Q: What does r²SCAN give for wurtzite HgS (P63mc) (remark: doubtful)?
A: The formation energy is -0.19 eV/atom.
In experiments on HgS (phase not stated), the formation enthalpy is -58.2 kJ/mol (298 K).

Task: estimate the GGA-PBEsol result for the (001) monoclinic MgNiTe4 surface (P2_1/c) (13.4 Å thick layer).
Answer: surface energy 0.28 J/m2

Task: estimate the r²SCAN result for the (100) tetragonal Pb3Sn2SeTe4 surface (I4mm) (8.9 Å thick layer).
Answer: electron affinity 3.98 eV

Q: What does GGA-PBEsol give for hexagonal TaNbC2 (P-6m2)?
A: The volume is 11.3 Å³/atom.